Within PET-OMAD-S (machine-learned potential), TiTaSiGe in Cm (+5.4% shear strain between [001] and [010]) is found to have an E(ε) − E(0) of 7.422 meV/atom and a shear component of the stress tensor of 2.853 GPa. KIn2CSb in P4mm (+3% biaxial strain in the (001) plane, other dimensions held) was studied in MACE-MPA-0 (machine-learned potential), where its E(ε) − E(0) equals 10.55 meV/atom and its mean in-plane stress σ_∥ (positive = tensile) equals 1.826 GPa. Within PET-OMAD-S+D3(BJ) (machine-learned potential), Ca3Zn6As3BiP2 in P31m (+1.6% uniaxial strain along [11-20]) is found to have an E(ε) − E(0) of 1.695 meV/atom and a uniaxial stress σ (positive in tension) of 1.723 GPa. In3Ga2Al2As7 in R3m (+0.5% biaxial strain in the (0001) plane) was studied in PET-OMat-S (machine-learned potential), where its E(ε) − E(0) equals 0.466 meV/atom and its mean in-plane stress σ_∥ (positive = tensile) equals 0.578 GPa. ZrAl in P4/mmm (+1.6% uniaxial strain along [001]) was studied in MACE-MPA-0 (machine-learned potential), where its E(ε) − E(0) equals 2.002 meV/atom and its uniaxial stress σ (positive in tension) equals 2.081 GPa. Sr2HfTiO6 in P4/mmm (-1% uniaxial strain along [100]) was studied in DFT (PBEsol), where its E(ε) − E(0) equals 1.128 meV/atom and its uniaxial stress σ (positive in tension) equals -2.661 GPa. Within MACE-MPA-0 (machine-learned potential), chalcopyrite MgSiP2 (-0.8% uniaxial strain along [001]) is found to have an E(ε) − E(0) of 0.152 meV/atom and a uniaxial stress σ (positive in tension) of -0.281 GPa. TiAlO3 in R3c (+2% uniaxial strain along [1-100]) was studied in SevenNet-l3i5 (machine-learned potential), where its E(ε) − E(0) equals 2.616 meV/atom and its uniaxial stress σ (positive in tension) equals 4.319 GPa. B5P3As2 in R3m (+1.5% uniaxial strain along [0001]) was studied in PET-OMAD-S (machine-learned potential), where its E(ε) − E(0) equals 2.912 meV/atom and its uniaxial stress σ (positive in tension) equals 4.854 GPa. Ag2CuAl2 in Immm (-0.5% biaxial strain in the (001) plane) was studied in PET-MAD-S 1.6 (machine-learned potential), where its E(ε) − E(0) equals 0.370 meV/atom and its mean in-plane stress σ_∥ (positive = tensile) equals -0.752 GPa. Within DFT (PBEsol), WMoSi4 in C2/m (+2% uniaxial strain along [100], other dimensions held) is found to have an E(ε) − E(0) of 8.278 meV/atom and a uniaxial stress σ (positive in tension) of 9.779 GPa. MgZn5O6 in P3m1 (+3% biaxial strain in the (10-10) plane) was studied in rigid-ion Morse (force field), where its E(ε) − E(0) equals 10.11 meV/atom and its mean in-plane stress σ_∥ (positive = tensile) equals 4.710 GPa. Within PET-OMAD-S (machine-learned potential), Sr2Pt2Cd in Immm (+6.75% shear strain between [100] and [010]) is found to have an E(ε) − E(0) of 13.03 meV/atom and a shear component of the stress tensor of 2.596 GPa. Within PBE+D3(BJ), GeS2 in P42/nmc (-1.5% biaxial strain in the (001) plane) is found to have an E(ε) − E(0) of 4.279 meV/atom and a mean in-plane stress σ_∥ (positive = tensile) of -2.061 GPa. TiTaN2 in P4/mmm (+2% biaxial strain in the (001) plane) was studied in AM05 (remark: doubtful), where its E(ε) − E(0) equals 17.84 meV/atom. Within rev-vdW-DF2, Ge2Bi2Te5 in R3m (+1% biaxial strain in the (0001) plane) is found to have an E(ε) − E(0) of 1.313 meV/atom and a mean in-plane stress σ_∥ (positive = tensile) of 0.685 GPa. Within MACE-MPA-0 (machine-learned potential), La2Ti2O7 pyrochlore (+2% biaxial strain in the (001) plane, other dimensions held) is found to have an E(ε) − E(0) of 12.92 meV/atom and a mean in-plane stress σ_∥ (positive = tensile) of 7.574 GPa. Within PET-OMAD-S (machine-learned potential), Cd3TeS2 in Cmc21 (+2.4% uniaxial strain along [100]) is found to have an E(ε) − E(0) of 2.171 meV/atom and a uniaxial stress σ (positive in tension) of 1.044 GPa. Within SevenNet-l3i5+D3(BJ) (machine-learned potential), alpha-quartz SiO2 in P3221 (-1.2% uniaxial strain along [0001]) is found to have an E(ε) − E(0) of 0.579 meV/atom and a uniaxial stress σ (positive in tension) of -1.209 GPa. Within GFN1-xTB (tight binding), Nb7V in P2/m (+0.8% uniaxial strain along [010]) is found to have an E(ε) − E(0) of 0.619 meV/atom and a uniaxial stress σ (positive in tension) of 0.989 GPa. Mn2GaAlGe2 in P4mm (-2.4% biaxial strain in the (110) plane) was studied in DFT-LDA (remark: doubtful: it includes the strain energy of another functional's geometry), where its E(ε) − E(0) equals -3.204 meV/atom. Within DFT (PBEsol), cubic perovskite CsCaCl3 in Pm-3m (+3% biaxial strain in the (110) plane) is found to have an E(ε) − E(0) of 7.564 meV/atom and a mean in-plane stress σ_∥ (positive = tensile) of 1.305 GPa. Within DFT (PBEsol), rocksalt KF (+1.5% uniaxial strain along [111]) is found to have an E(ε) − E(0) of 0.343 meV/atom and a uniaxial stress σ (positive in tension) of 0.553 GPa. 14H-SiC in P3m1 (-3% biaxial strain in the (10-10) plane) was studied in Vashishta (force field), where its E(ε) − E(0) equals 26.41 meV/atom and its mean in-plane stress σ_∥ (positive = tensile) equals -14.12 GPa.